Calculations on an O atom (neighbours Zn at 1.95 Å (which has 4 O), Zn at 2.15 Å (4 O), In at 2.15 Å (5 O), In at 2.26 Å (5 O); 2.6 Å from the defect) at an O vacancy holding one H (charge +1; as H on metal; the missing O was bonded to 1 In and 3 Zn; nearest metals Zn at 2.0 Å, In at 2.1 Å, Zn at 2.4 Å, Zn at 2.5 Å and Zn at 3.4 Å) in a-In–Ga–Zn–O with cation ratio In:Ga:Zn = 3:1:2 with HSE06 ΔSCF on r2SCAN geometries (remark: not checked against measurements; a learned potential made the glass; without the cell's charged background, about 0.2 eV higher per unit of positive charge) yield an O 1s BE shift vs. mean O BE of the defect-free film of -0.06 eV.

Calculations on an isolated pair of neutral F and In atoms (lowest electronic state found, relative to the separate atoms) with scalar-relativistic PBE0 (remark: not checked against measurements) yield an interaction energy ΔE_int at 0.2 Å of 8192.5 eV, an interaction energy ΔE_int at 0.25 Å of 5045.8 eV, an interaction energy ΔE_int at 0.3 Å of 3304.7 eV, an interaction energy ΔE_int at 0.35 Å of 2289.2 eV, an interaction energy ΔE_int at 0.4 Å of 1649.4 eV and an interaction energy ΔE_int at 0.45 Å of 1203.8 eV.

Calculations on a freestanding anatase (I41/amd) TiO₂ (110) slab with 18 cation layers (bare) with PBEsol on r2SCAN+rVV10 geometries (remark: not checked against measurements) yield a surface energy (mean of both faces) of 1.20 J/m² and a magnitude of the vacuum-level offset between the two faces of 0.00 eV.

Calculations on tetrakis(ethylmethylamido)hafnium adsorbed on a full inhibitor layer of butanethiol (bound by BuSH + OH* → C4H9S* + H2O; 3.3 per nm²), less one molecule per cell, on amorphous HfO₂ with 6.7 OH per 100 Å² of surface (1.19 nm² cell) with optB88-vdW//r2SCAN+rVV10 (remark: not checked against measurements; one patch of a glass that a learned potential made) yield an adsorption energy for molecular (undissociated) adsorption, negative if favourable of -1.50 eV.

With r2SCAN+rVV10//rev-vdW-DF2, we obtain for the surface reaction Ni(CH₃N(CH₃)CHCH(CH₃)O)_ads → Ni_ads + CH₃N(CH₃)CHCH(CH₃)O_ads on Ni/Si-terminated NiSi(111) (remark: this method puts whole depositions too far uphill) an energy change of the surface reaction, each species adsorbed on its own of -0.19 eV.

Calculations on an ordered monolayer of the phosphonic acid C8H19O3P (R-PO(OH)2 → RPO3H* + ½ H2, R = octyl) on clean Mo(110) single-crystal surface (3.58 molecules per nm², 1 per cell) with optB88-vdW on rev-vdW-DF2 geometries (remark: not checked against measurements) yield an average reaction energy per adsorbate (uncoated surface and gas as reference, negative = favourable) of -3.62 eV.

Calculations on free-standing 2H-WTe₂ monolayer with an adsorbed Te atom with dielectric-dependent range-separated hybrid r2SCAN (remark: the defect holds the carrier little better than the perfect sheet does; a charge is only barely stable; such values missed their lab check) yield an acceptor ionization energy (0/−) of 1.81 eV, an acceptor level (0/−) below E_c of 0.09 eV and a position of the 0/-1 defect transition level relative to E_vac of -3.39 eV.

Calculations on the gas-phase dissociative ionization e⁻ + PMe2(NHtBu) → PMe2⁺ + NHtBu + 2 e⁻ with B2GP-PLYP-D3(BJ)//ωB97X-D3(BJ) (remark: not checked against measurements) yield a thermochemical threshold E_th(0 K) of 11.11 eV.